Simulation summary

According to binary-encounter-Bethe (BEB) theory on Hartree-Fock orbitals with an ωB97M-V threshold, gaseous IO (name: iodine monoxide) (remark: this method missed its lab check) has a peak total electron-impact ionization cross section of 5.92 Å². At the binary-encounter-Bethe (BEB) theory on G0W0 levels//ωB97X-D3(BJ) level, gaseous HfCl3(NHtBu) (name: (tert-butylamido)trichlorohafnium) (remark: not checked against measurements) shows a peak total electron-impact ionization cross section of 28.0 Å² and an electron energy at the peak of the ionization cross section of 72 eV. According to binary-encounter-Bethe (BEB) theory on G0W0 levels//ωB97X-D3(BJ), gaseous Ir(Me-amd)(CO)2 (name: dicarbonyl(N,N'-dimethylacetamidinato)iridium) (remark: not checked against measurements) has a peak total electron-impact ionization cross section of 28.9 Å² and an electron energy at the peak of the ionization cross section of 78 eV. According to binary-encounter-Bethe (BEB) theory on G0W0 levels//ωB97X-D3(BJ), gaseous MgPh2 (name: diphenylmagnesium) (remark: this method missed its lab check) has a peak total electron-impact ionization cross section of 32.2 Å². At the binary-encounter-Bethe (BEB) theory on Hartree-Fock orbitals with an ωB97M-V threshold level, gaseous GeF4(thf) (name: tetrafluoro(tetrahydrofuran)germanium) (remark: this method missed its lab check) shows a peak total electron-impact ionization cross section of 16.0 Å². At the binary-encounter-Bethe (BEB) theory on G0W0 levels//ωB97X-D3(BJ) level, gaseous RuH(iPr-amd)(CO)2 (name: dicarbonyl(N,N'-diisopropylacetamidinato)hydridoruthenium) (remark: not checked against measurements) shows a peak total electron-impact ionization cross section of 40.2 Å² and an electron energy at the peak of the ionization cross section of 76 eV. According to binary-encounter-Bethe (BEB) theory on G0W0 levels//ωB97X-D3(BJ), gaseous SnF3Cl (name: chlorotrifluorotin) (remark: this method missed its lab check) has a peak total electron-impact ionization cross section of 9.24 Å². At the binary-encounter-Bethe (BEB) theory on G0W0 levels//ωB97X-D3(BJ) level, gaseous CoH(chd) (name: (1,3-cyclohexadiene)hydridocobalt) (remark: not checked against measurements) shows a peak total electron-impact ionization cross section of 19.6 Å² and an electron energy at the peak of the ionization cross section of 80 eV. At the binary-encounter-Bethe (BEB) theory on G0W0 levels//ωB97X-D3(BJ) level, gaseous Rh(OH)3 (name: trihydroxorhodium) (remark: not checked against measurements) shows a peak total electron-impact ionization cross section of 12.3 Å² and an electron energy at the peak of the ionization cross section of 88 eV. According to binary-encounter-Bethe (BEB) theory on G0W0 levels//ωB97X-D3(BJ), gaseous MoCl5 (name: molybdenum pentachloride) (remark: not checked against measurements) has a peak total electron-impact ionization cross section of 21.9 Å² and an electron energy at the peak of the ionization cross section of 69 eV. At the binary-encounter-Bethe (BEB) theory on G0W0 levels//ωB97X-D3(BJ) level, gaseous GaMe(OMe) (name: methoxo(methyl)gallium) (remark: this method missed its lab check) shows a peak total electron-impact ionization cross section of 11.6 Å². At the binary-encounter-Bethe (BEB) theory on G0W0 levels//ωB97X-D3(BJ) level, gaseous FeF3 (name: iron trifluoride) (remark: not checked against measurements) shows a peak total electron-impact ionization cross section of 6.81 Å² and an electron energy at the peak of the ionization cross section of 122 eV.